Calculated properties

With r²SCAN+rVV10, we obtain for one CH4 molecule in amorphous As2Se3 (at one cell's lowest site, centred 2.57 Å from the nearest atom of the undisturbed glass, closest contact H to Se 2.80 Å, at rest) (remark: a learned potential made the glass) a net molecular charge (Bader) of -0.04 e, a longest intramolecular bond length of 1.095 Å, a largest atomic displacement u_max (glass atoms only) of 1.02 Å and a glass strain energy of 0.20 eV.
With r²SCAN+rVV10, we obtain for one Cl2 molecule in amorphous phase of GeS₂ (at one cell's lowest site, centred 1.41 Å from the nearest atom of the undisturbed glass, closest contact Cl to S 2.76 Å, at rest) (remark: a learned potential made the glass; for the intact gas, which may also react with the glass) a net molecular charge (Bader) of -0.16 e, an intramolecular bond distance of 2.057 Å, a largest atomic displacement u_max (glass atoms only) of 3.02 Å, a glass strain energy of 0.12 eV and a residual E_strain (gas removed) of 0.06 eV.
With r²SCAN+rVV10, we obtain for one H2O molecule in amorphous TiSi2O6 (at one cell's bottleneck, in a ring of 5 Ti, 7 Si and 12 O atoms, centred 1.82 Å from the nearest atom of the undisturbed glass, closest contact H to O 2.02 Å, at the transition state) (remark: a learned potential made the glass; one of the path's saddles is unconfirmed, so the barrier may be too low; a lower path may be missing) a net molecular charge (Bader) of 0.02 e, a longest intramolecular bond length of 0.973 Å, a largest atomic displacement u_max (glass atoms only) of 0.71 Å and a glass strain energy of 0.76 eV.
Calculations on one H2 molecule in amorphous phase of ZrSiO₄ (at one cell's bottleneck, in a ring of 2 Zr, 3 Si and 5 O atoms, centred 1.96 Å from the nearest atom of the undisturbed glass, closest contact H to O 2.12 Å, at the transition state) with r²SCAN+rVV10 (remark: a learned potential made the glass) yield a net molecular charge (Bader) of 0.01 e, an intramolecular bond distance of 0.746 Å, a largest atomic displacement u_max (glass atoms only) of 0.31 Å and a glass strain energy of 0.34 eV.
Calculations on one H2 molecule in amorphous phase of Zr₂Al₂O₇ (at one cell's lowest site, centred 1.21 Å from the nearest atom of the undisturbed glass, closest contact H to Al 2.09 Å, at rest) with r²SCAN+rVV10 (remark: a learned potential made the glass; bonds of the glass change; for the intact gas, which may also react with the glass) yield a net molecular charge (Bader) of -0.03 e, an intramolecular bond distance of 0.754 Å, a largest atomic displacement u_max (glass atoms only) of 1.67 Å, a glass strain energy of 0.39 eV and a residual E_strain (gas removed) of 0.28 eV.
Calculations on one H2O molecule in amorphous phase of Y₂Si₂O₇ (at one cell's bottleneck, in a ring of 3 Y, 3 Si and 6 O atoms, centred 1.67 Å from the nearest atom of the undisturbed glass, closest contact H to O 1.72 Å, at the transition state) with r²SCAN+rVV10 (remark: a learned potential made the glass; for the intact gas, which may also react with the glass; a lower path may be missing) yield a net molecular charge (Bader) of -0.01 e, a longest intramolecular bond length of 0.983 Å, a largest atomic displacement u_max (glass atoms only) of 0.69 Å and a glass strain energy of 1.66 eV.
Calculations on one H2 molecule in amorphous phase of LaAlO₃ (at one cell's bottleneck, in a ring of 2 Al, 4 La and 6 O atoms, centred 1.61 Å from the nearest atom of the undisturbed glass, closest contact H to O 1.61 Å, at the transition state) with r²SCAN+rVV10 (remark: a learned potential made the glass; bonds of the glass change; for the intact gas, which may also react with the glass) yield a net molecular charge (Bader) of -0.06 e, an intramolecular bond distance of 0.783 Å, a largest atomic displacement u_max (glass atoms only) of 0.63 Å and a glass strain energy of 0.80 eV.
With r²SCAN+rVV10, we obtain for one Cl2 molecule in Si₃₆O₇₅H₆ model of amorphous SiO₂ with a 1:6 OH-to-Si ratio (at one cell's lowest site, centred 3.03 Å from the nearest atom of the undisturbed glass, closest contact Cl to H 2.29 Å, at rest) (remark: the glass is a bond-switching model) a net molecular charge (Bader) of -0.02 e, an intramolecular bond distance of 2.001 Å, a largest atomic displacement u_max (glass atoms only) of 1.15 Å and a glass strain energy of 0.10 eV.